Calculated properties

Within PET-MAD-S 1.6 (machine-learned potential), AsS5Sc3Y3 (Cm, no. 8) is found to have a shear sound speed (polycrystalline) of 3.359 km s⁻¹ and an elastic-constant Debye temperature TD of 410.1 K.
Cu4Pd8ScY3 (Immm, no. 71) was studied in SevenNet-l3i5 (machine-learned potential), where its shear sound speed (polycrystalline) equals 1.821 km s⁻¹ and its elastic-constant Debye temperature TD equals 237.9 K.
Within PBEsol, Pb6S2Se3Te (Cm, no. 8) is found to have a shear sound speed (polycrystalline) of 1.906 km s⁻¹ and an elastic-constant Debye temperature TD of 207.2 K.
Within MACE-MPA-0 (machine-learned potential), GeHf8Ni3 (P422, no. 89) is found to have a shear sound speed (polycrystalline) of 1.796 km s⁻¹ and an elastic-constant Debye temperature TD of 227.7 K.
Within PBEsol, As4GeMgSiZn (I-4, no. 82) is found to have a shear sound speed (polycrystalline) of 2.688 km s⁻¹ and an elastic-constant Debye temperature TD of 314.0 K.
Within MACE-MPA-0 (machine-learned potential), Ir8SiGe3 (Pm) is found to have a shear sound speed (polycrystalline) of 2.300 km s⁻¹ and an elastic-constant Debye temperature TD of 318.8 K.
Hf3Mg8Pb4Zr (I4/mmm, no. 139) was studied in PET-MAD-S 1.6 (machine-learned potential), where its shear sound speed (polycrystalline) equals 2.192 km s⁻¹ and its elastic-constant Debye temperature TD equals 257.8 K.
Cd3LaMgSr3 (I4/mmm, no. 139) was studied in PET-MAD-S 1.6 (machine-learned potential), where its shear sound speed (polycrystalline) equals 1.922 km s⁻¹ and its elastic-constant Debye temperature TD equals 198.9 K.
O6RuTeTl (P312, no. 149) was studied in PBEsol, where its shear sound speed (polycrystalline) equals 2.100 km s⁻¹ and its elastic-constant Debye temperature TD equals 289.7 K.
Within PET-OMat-S (machine-learned potential), CoCu3Pt2Ti2 (Pm, no. 6) is found to have a shear sound speed (polycrystalline) of 2.439 km s⁻¹ and an elastic-constant Debye temperature TD of 341.4 K.
Within MACE-MPA-0 (machine-learned potential), N3TiZr2 (P-62c, no. 190) is found to have a shear sound speed (polycrystalline) of 3.996 km s⁻¹ and an elastic-constant Debye temperature TD of 576.3 K.
Within PBEsol, IrNi5Pt4 (P4/mmm, no. 123) is found to have a shear sound speed (polycrystalline) of 2.613 km s⁻¹ and an elastic-constant Debye temperature TD of 373.1 K.